1. a-Al₂O₃ with a surface OH coverage of 7.2 per nm², reaction CF3COOH → O2CCF3* + H*, 1.11 nm² cell: r²SCAN+rVV10 (remark: one patch of a glass that a learned potential made; other bonds change too; the slab has a lower form) QTAIM charge of the reacting Al atom at the transition state 2.60 e, QTAIM charge of the reacting H atom at the transition state 0.65 e
2. dissociation of adsorbed CH₄ into CH₃* and H* on Al-terminated RuAl(100): harmonic transition-state theory on rev-vdW-DF2 (remark: this method missed its lab check on barriers) log10(k_1/s⁻¹), forward step, T = 200 °C -4.0, log10(k_1/s⁻¹), forward step, T = 300 °C -1.5, log10(k_1/s⁻¹), forward step, T = 400 °C 0.2, base-10 logarithm of the per-site reverse rate constant in s⁻¹ at 300 °C and unit coverages 0.0, log₁₀ of the surface reaction probability per collision from the gas phase at 300 °C -13.0
3. free pair of neutral technetium and ruthenium atoms, lowest electronic state found: scalar-relativistic r²SCAN highest occupied molecular orbital energy at a separation of 0.3 Å -4.28 eV, highest occupied molecular orbital energy at a separation of 0.35 Å -3.59 eV, highest occupied molecular orbital energy at a separation of 0.4 Å -3.45 eV, highest occupied molecular orbital energy at a separation of 0.45 Å -3.93 eV, highest occupied molecular orbital energy at a separation of 0.5 Å -4.74 eV, highest occupied molecular orbital energy at a separation of 0.6 Å -4.05 eV
4. cubic W [No. 229], Ni substituting for W at the unstable stacking fault for 1/2[11-1] slip on (112): DFT (r2SCAN) (remark: not checked against measurements) E_seg at the site nearest the fault plane, negative for binding -1.172 eV
5. amorphous WO3 with 4.1 OH per nm² (a model of tungsten's native oxide) versus amorphous SiO2 with 4.1 OH per nm², initial uptake of dichlorobis(cyclopentadienyl)hafnium with no inhibitor, precursor at 10 Pa: transition-state theory on HSE06-D3(BJ)//r²SCAN+rVV10 (no better than guessing on published processes) (remark: r2SCAN+rVV10 missed its lab check on sticking probabilities; first steps on ideal surfaces, not a film's selectivity; one patch of a glass that a learned potential made; the limits are for a further step that takes 1 s or no time; the reference surface relaxed to a lower form; the slab has a lower form; this approach missed its lab check on selectivity; uptake on SiO2 may be too low; uptake on oxidised W may be too low) lower limit of log10 of the uptake rate on oxidized W over that on SiO₂ at 150 °C -0.1, lower limit of log10 of the uptake rate on oxidized W over that on SiO₂ at 350 °C 1.9, log10(r_ox-W/r_SiO₂) upper bound (150 °C) 1.7, log10(r_ox-W/r_SiO₂) upper bound (350 °C) 3.2
6. pristine TiN(100), reaction Ru(tmm)(CO)3 → Ru(tmm)(CO)2* + CO* (Ru(tmm)(CO)3 = tricarbonyl(trimethylenemethane)ruthenium) at a full inhibitor layer of CF3COOH (bound by CF3COOH → C2O2F3* + ½ H2; 5.6 per nm²), 1.78 nm² cell, gas at 10 Pa: transition-state theory on rev-vdW-DF2//r²SCAN+rVV10 (remark: not checked against measurements; from a constrained structure, not a true saddle; its electronic state is in doubt; the final products' energy is unknown; with estimated vibrations) log₁₀ of the net reaction rate per surface site (s⁻¹) at 150 °C, side reactions ignored -73.3, log₁₀ of the net reaction rate per surface site (s⁻¹) at 250 °C, side reactions ignored -59.7, log₁₀ of the net reaction rate per surface site (s⁻¹) at 350 °C, side reactions ignored -50.5
7. indium zinc oxide (amorphous, 1 In per 1 Zn), In atom (bonded to 5 O; 2.86 Å from the defect) at interstitial H (charge +1; as a hydroxyl; nearest metals Zn at 2.4 Å, In at 2.5 Å, Zn at 2.6 Å, In at 2.6 Å and In at 2.7 Å): LAK on r²SCAN geometries (remark: such values missed their lab check, which had only other elements; a learned potential made the glass) ¹¹⁵In C_Q 101 MHz
8. indium zinc oxide (amorphous, 1 In per 3 Zn), Zn atom (bonded to 4 O; 3.72 Å from the defect) at an O vacancy holding one H (charge -1; as H on metal; the missing O was bonded to 4 Zn; nearest metals Zn at 1.3 Å, Zn at 1.7 Å, Zn at 1.7 Å, Zn at 2.8 Å and In at 3.3 Å): LAK on r²SCAN geometries (remark: such values missed their lab check; a learned potential made the glass; it may ionize in a larger cell; metals trap two of the electrons, and in HSE06 such forms are almost never as stable as charge +1; includes a lasting rearrangement of the glass) electric quadrupole interaction constant C_Q(⁶⁷Zn) -17.7 MHz
9. m-ZrO₂(-111), clean before modification, with 5.3 O nm⁻² converted to 2 F each, reaction O(surface) + 2 HF(g) → 2 F(surface) + H2O(g), 1.33 nm² cell: rev-vdW-DF2//r²SCAN+rVV10 (remark: not checked against measurements) average ΔE of reaction over the coverage range from zero to the present coverage -1.80 eV, avg. reaction energy, initial coverage 3.0 nm⁻², final coverage as stated -1.43 eV
10. zinc-blende Ge₀.₅Si₀.₅ [No. 216], Ga at the Ge position (Ga_{Ge}), ordered model, charge -1, no free-carrier scattering, 1e20 defects/cm³: r²SCAN + T-matrix and Boltzmann transport (remark: this method missed its lab check on dopants that give free carriers; the real, disordered material conducts heat much less well) lattice thermal conductivity κ_L at 200 K 171 W/(m·K), lattice thermal conductivity κ_L at 400 K 87.2 W/(m·K), lattice thermal conductivity κ_L at 600 K 57.5 W/(m·K)
11. amorphous In-Ga-Zn oxide (In:Ga:Zn = 1:4:1), In atom (bonded to 6 O at 2.06 to 2.62 Å), defect-free, quenched sample 2: DFT (r2SCAN) (remark: such values missed their lab check, which had only other elements; a learned potential made the glass) ¹¹⁵In C_Q -147 MHz, EFG asymmetry parameter η 0.37
12. an extra Ir atom in amorphous Mo2C, relaxed from the largest voids, mean over sites: RPBE on r²SCAN geometries (remark: not checked against measurements; a learned potential made the glass) E_sol (ref. bulk Ir) 0.81 eV